Calculated properties

In the lab, WCl4 (C2/m) shows a formation enthalpy of -443.1 kJ/mol, or -0.9185 eV/atom (298 K). We ran PET-MAD-S 1.6 (machine-learned potential) on tungsten(IV) chloride [#12] (remark: doubtful: it includes the strain energy of another functional's geometry) and found that its heat of formation is -1.0 eV/atom.

We ran r2SCAN on YbBi2O4I [P4/mmm] (remark: 4f levels left out) and found that its calculated band gap Eg is 0.0 eV.